Task: estimate the r²SCAN ΔSCF on r²SCAN+rVV10 geometries result for a surface P atom (bonded to 3 In, and to Ti of the adsorbate; 0.2 Å below the adsorbate-free surface's top heavy atom) beside the adsorbed product of the step Ti(NMe2)4 → Ti(NMe2)3* + NMe2* on clean InP(110) surface (coverage 0.68 per nm²) (remark: its lab check passed, but had no case like this; the product may have lower forms).
Answer: P 2p3/2 binding energy (referenced to the vacuum level of the adsorbate-free surface, calibrated to one measured line) 133.38 eV, ΔEB(P 2p3/2) relative to the substrate line 0.06 eV, P 2p3/2 initial-state shift vs. the substrate line -0.11 eV and P 2p3/2 XPS shift due to final-state effects, measured from the substrate's own peak 0.17 eV